Computed values

DD-PBE0 on HSE06 geometries predicts that a C-for-Si substitution adjacent to interstitial Li (C_Si–Li_i) in alpha-quartz silica (charge 0, spin 1/2, about C1 symmetry, nucleus: Si with 4 O at 1.61 to 1.64 Å, 2.66 Å from the atom with the most spin) has a Voronoi spin population of the atom of 0.004 electrons.
transition-state theory on PBEsol gives a P adatom on Hf(0001) (remark: the same calculation in r2SCAN+rVV10 missed its lab check on barriers; only a scale, as the barrier is under 3 kT) a per-path rate constant for hopping in the lowest-barrier direction at 250 °C of 4.2e+11 s⁻¹ and a per-path rate constant for hopping in the lowest-barrier direction at 400 °C of 7.2e+11 s⁻¹.
DFT (r2SCAN) predicts that an additional potassium atom in the amorphous TiN matrix (geometry-optimized from the largest cavities, site average) (remark: not checked against measurements; a learned potential made the glass; the glass settled further at some sites; an estimate, as the glass settled further at some sites) has an insertion energy relative to bulk K of 2.75 eV.
HSE06 ΔSCF on r2SCAN geometries gives an O atom (neighbours Zn at 1.89 Å (which has 4 O), Zn at 1.93 Å (4 O), Zn at 1.98 Å (4 O), Zn at 2.07 Å (4 O); 3.54 Å from the defect) at an O vacancy holding two H (charge 0; as two H on metals; the missing O was bonded to 1 Ga and 3 Zn; nearest metals Ga at 1.8 Å, Zn at 2.1 Å, Zn at 2.2 Å, Zn at 3.1 Å and Zn at 3.2 Å) in amorphous GaZnO_x (Ga/Zn = 1/2) (remark: not checked against measurements; a learned potential made the glass; includes a lasting rearrangement of the glass) an O 1s BE shift vs. mean O BE of the defect-free film of -0.03 eV.
DFT (r2SCAN) predicts that BeTe (F-43m) (in shear on (111) along [1-10], other stresses relaxed) has an ε⊥ (normal to the slip plane) at shear strain γ = 1.4% of 0.0 %, an ε⊥ (normal to the slip plane) at shear strain γ = 3.5% of 0.0 %, an ε⊥ (normal to the slip plane) at shear strain γ = 7% of 0.2 %, an ε⊥ (normal to the slip plane) at shear strain γ = 10.5% of 0.3 %, an ε⊥ (normal to the slip plane) at shear strain γ = 14% of 0.5 % and an ε⊥ (normal to the slip plane) at shear strain γ = 17.5% of 0.7 %.
LAK on r2SCAN geometries gives a Ga atom (bonded to 4 O; 3.06 Å from the defect) at an O vacancy with one H 3.6 Å away (charge -1; as H on metal; the missing O was bonded to 2 Ga and 1 Zn; the metals nearest to the vacant site are Ga at 1.5 Å, Ga at 1.6 Å, Zn at 2.1 Å, Ga at 3.2 Å and Ga at 3.2 Å) in amorphous GaZnO_x (Ga/Zn = 2/1) (remark: such values missed their lab check; a learned potential made the glass; metals trap two of the electrons; includes a lasting rearrangement of the glass) a ⁷¹Ga quadrupolar coupling constant C_Q of 13.8 MHz.
PBEsol on HSE06 geometries gives an N dangling bond (backed by two Si) with O in place of the N (charge 0; 3.6 Å into the amorphous Si4O5N2 from the interface; nearest its centre are O at 0.0 Å, Si at 1.6 Å and Si at 1.6 Å) in a stack of Si4O5N2 on Si(001) (remark: atoms' shifts narrowly missed their lab check; one small model of the interface) a defect-induced initial-state Si 2p binding-energy shift averaged over 2 atoms 1.6 Å from the defect center of 0.29 eV, a defect-induced initial-state O 1s binding-energy shift for one atom 2.6 Å from the defect center (lower-valued of 2 site types at that distance) of 0.04 eV, an initial-state contribution to the defect-induced O 1s binding-energy shift ΔEB of an individual atom 2.6 Å from the defect center (algebraically higher of 2 distinct shifts at that distance) of 0.10 eV, a defect-induced O 1s core-level binding-energy shift without final-state effects, for an individual atom 2.7 Å from the defect centre of 0.09 eV, a defect-induced N 1s core-level binding-energy shift without final-state effects, for an individual atom 2.7 Å from the defect centre of 0.11 eV and a defect-induced initial-state N 1s binding-energy shift averaged over 2 atoms 2.8 Å from the defect center of 0.10 eV.
PBEsol on r2SCAN+rVV10 geometries gives Gd on the Hf sublattice at the 180° domain boundary on (110) in polar orthorhombic Hf0.5Zr0.5O2 (Pca2_1, No. 29) (tetragonal mode flipped across the wall, polar layers aligned, alternating cation planes along c, charge state -1, fractional position (0, 0, 0) in the non-polar parent cell, 1 defect per 74 Å² of wall) (remark: not checked against measurements; uncorrected for its images' field, which can attract the wall) a defect binding energy at the domain wall, where positive values favour binding of 0.046 eV and a defect energy offset between the two domains, magnitude of 0.001 eV.
r2SCAN+rVV10 predicts that wurtzite AlN with Be on 12.5% of the cation sites and Zr on 12.5% of the cation sites (stress-free, one quasi-random Al36Be6Zr6N48 cell, lowest unconstrained path found for polarization reversal in 48 formula units) has a volume per cation site at the transition state of 21.56 Å^3, a lattice parameter ratio c/a of the transition-state structure of 1.570 and a computed energy band gap (at the transition state) of 2.28 eV.
r2SCAN+rVV10//rev-vdW-DF2 gives Ru/Si-terminated CsCl-type RuSi(110) precovered with 3.1 Cl per nm², with SiF3 adsorbed (surface cell area 0.97 nm²) (remark: the same calculation in rev-vdW-DF2 missed its lab check on clean surfaces) a formation energy relative to HF(g), SiH4(g) and H2(g) of -5.29 eV and an adsorption energy difference from the bare surface (positive if weaker) of -0.10 eV.
r2SCAN ΔSCF on r2SCAN+rVV10 geometries gives a C atom (in a molecule with no bond to the surface; bonded to 3 F and C) of intact adsorbed CF3COOH on Si(100)-(2×1), with one OH and one H on each dimer, and every OH on the same side of the row (coverage 0.85 per nm²) (remark: not checked against measurements; the surface is metastable, as it has a lower form; at best metastable, as a reacted form is lower; less sure, as electrons probably drifted into a level that the hole pulls down) a C 1s binding energy shift relative to C bonded to 3 F and C in gas-phase CF3COOH of -1.63 eV and a relaxation contribution to the C 1s chemical shift, referenced to carbon bonded to 3 F and one C in the free CF3COOH molecule of -1.34 eV.
hybrid DFT (HSE06) predicts that Ir on Si's site in 3C-SiC (F-43m) (3C polytype, charge 0, spin 1/2, about Cs symmetry, nucleus: Ir with 4 C at 1.99 to 2.00 Å, part of the defect and with the most spin) (remark: transition-metal guests' couplings missed their lab check; probably depends on the cell's size; much of the isotropic part may be the PAW potential's error; the PAW potential made test molecules' isotropic parts too large; the orbital term is left out, and may be large; the isotropic part lacks core polarization; in a test radical the isotropic part was over 25% off the all-electron value) has a smallest-magnitude principal value of the ¹⁹³Ir hyperfine tensor of 6.33 MHz, an intermediate-magnitude principal value of the ¹⁹³Ir hyperfine tensor of -33.4 MHz and a principal value of A(¹⁹³Ir) with the largest magnitude of -33.7 MHz.